{"formula": "orthorhombic Zr₃Ti₂Zn₃", "sg": "Immm", "xc": "r²SCAN", "bulk modulus [GPa]": 111}